Simulation summary

[DFT (r2SCAN)] MnPdGa4 (space group #139): calculated Eg = 0.00 eV